- bare W(110), reaction MoOCl4 → MoOCl3* + Cl* at a full inhibitor layer of 3-hexyne (bound by hexyne → C6H9* + ½ H2; 3.4 per nm²), less one molecule per cell,, 1.48 nm² cell, gas at 10 Pa: transition-state theory on r2SCAN+rVV10 (remark: not checked against measurements; from a constrained structure, not a true saddle; with estimated vibrations) log k<sub>b</sub> (base 10, backward reaction, s⁻¹) at 400 °C 12.0, log10 of the reaction probability per impingement at T = 400 °C 0.0